crystal, space group, system, method, remark, maximum local spin moment [μ_B]
CsMnBr3, P63/mmc, "(10-10) surface, 19.6 Å film", r2SCAN, not the ground state, 4.599